DFT results

Formula	Method	Highest polar longitudinal frequency [cm-1]
monoclinic sodium hexafluoroferrate(III)	r2SCAN+U and HSE06	574